Calculated properties

crystal & space group & case & theory & remark & formation energy [eV/atom] \\
\hline
K3YCl6 & R-3 & - & WC & - & -2.18 \\
As1 Pd8 Zn2 & Immm, no. 71 & - & r2SCAN+SOC & doubtful: it includes the strain energy of another functional's geometry & -0.36 \\
Mn1 Sb1 Ti1 & Pnma, no. 62 & - & BLYP & doubtful: it includes the strain energy of another functional's geometry & -0.12 \\
Sc2BiSbO8 & Cmmm & - & SevenNet-0 (machine-learned potential) & - & -2.17 \\
Cs4 H12 Ni2 Pd1 Pt1 & C2/m, no. 12 & - & PET-OMat-S (machine-learned potential) & - & -0.22 \\
Ge2BiSb3Te8 & Pm & sheet, 1 layer & optB88-vdW & doubtful: it includes the strain energy of another functional's geometry & -0.07 \\
Nb1 Ni1 P2 & P63/mmc, no. 194 & - & PET-OMat-S (machine-learned potential) & - & -0.72 \\
Co4 Cu1 Ti5 & P4/mmm, no. 123 & - & PBEsol & - & -0.34 \\